Computed values

compound, symmetry, system, theory, average volume per atom [Å3/atom]
Ge3Si2C, "Imm2, #44", uniaxial strain ∥ [001]: +1.5%, LDA, 17
ordered Hf0.25Zr0.75O2, "C222, #21", -1.5% (100) biaxial strain, LDA, 14
ordered Sc0.5Ga0.5N, "P3m1, #156", -, GGA-PBEsol, 13
In6AlAs7, Cm, -1.6% uniaxial strain along [100], MACE-MPA-0 (machine-learned potential), 29
ordered Ga0.5Al0.5P, "P3m1, #156", -, GGA-PBEsol, 20
Pd6GeSi2, "P-62m, #189", +3% (0001) biaxial strain, MACE-MPA-0 (machine-learned potential), 15
ordered W0.25Mo0.75S2, "Pmm2, #25", +1% (010) biaxial strain, rev-vdW-DF2, 18
Ce-La-Ru compound CeLaRu4, "F-43m, #216", 4 GPa, MACE-MPA-0 (machine-learned potential), 18
BaNi2GeSn, "I4mm, #107", uniaxial strain ∥ [110]: +3%, PET-OMat-S (machine-learned potential), 22
Li2TaNbO6, R-3, at 6 GPa, GGA-PBE, 10
Li-Rh-In compound Li2RhIn, "F-43m, #216", -, PET-MAD-S 1.6 (machine-learned potential), 15
ordered Cd0.5Zn0.5Se0.5Te0.5, "Pmm2, #25", +1% (001) biaxial strain, PET-MAD-S 1.6 (machine-learned potential), 29